formula, space group, functional, heat of formation [eV per atom]
Hf2PdCu, P4/mmm, DFT (r2SCAN), -0.4